Calculated properties

## HfNi3Ge2 (P63/mmc)
hybrid DFT (HSE06) results
electronic density of states near the Fermi level (within about 0.4 eV): 0.408 states/eV per atom

## modified-fluorite ruthenium dioxide, substitutional palladium on the ruthenium site (Pd_Ru), 1/8 substitution
BEEF-vdW results
electronic density of states near the Fermi level (within about 0.4 eV): 0.528 states/eV per atom

## CaScTiPt2 (I-4m2)
hybrid DFT (HSE06) results
remark: doubtful: it includes the strain energy of another functional's geometry
heat of formation: -0.96 eV atom⁻¹

## ordered Cs0.8K0.2H (R-3m), (11-20) slab, 6.5 Å thick film
hybrid DFT (HSE06) results
calculated E_gap: 2.68 eV

## FeAl6 (Cmcm), substitutional cadmium on the aluminum site (Cd_Al) (site 1 of 3), 1/24 substitution
r2SCAN-L results
electronic density of states near the Fermi level (within about 0.4 eV): 0.327 states/eV per atom

## dichromium boride (I4/mcm), substitutional gallium on the boron site (Ga_B), 1/8 substitution
r2SCAN-L results
electronic density of states near the Fermi level (within about 0.4 eV): 0.878 states/eV per atom

## Fe5Pt4Ni4 (P-1), substitutional cobalt on the iron site (Co_Fe) (next to 4 Fe, 3 Ni and 5 Pt), 1/10 substitution
hybrid DFT (HSE06) results
remark: doubtful: it includes the strain energy of another functional's geometry
substitution energy E_sub: -0.01 eV

## ordered Mg0.875Zn0.125O (Cm), neutral oxygen-site vacancy (V_O) (site 7 of 8), 32 atoms per supercell
hybrid DFT (HSE06) results
average outward displacement of the defect's nearest neighbors: 0.007 Å
maximum host-atom displacement: 0.039 Å